ordered Cs₂.₅K₀.₅As in P6̄m2, hexagonal was studied in LAK (remark: doubtful: it includes the strain energy of another functional's geometry), where its heat of formation equals -0.38 eV per atom.

In experiments on ZrO2 (Fm-3m), the band gap is 5.8 eV (cubic fluorite, indirect). cubic zirconium oxide in Fm3̄m, cubic was studied in DD-r2SCANH, where its calculated VBM–CBM gap equals 5.46 eV.

Experimentally, N2 (solid) has a refractive index of 1.22 (at 488 nm, 60 K). elemental nitrogen (N) in P1̄, triclinic was studied in HSE06+BSE, where its EB of the lowest-lying direct exciton equals 5.916 eV, its lowest bright exciton energy equals 7.550 eV and its refractive index at 589 nm including excitonic effects equals 1.414.

Within OFR2, Ga₄Ag₂YCa in Amm2, orthorhombic (uniaxial strain ∥ [100]: -3%) is found to have a DOS within ~0.2 eV of EF of 0.305 states/eV per atom.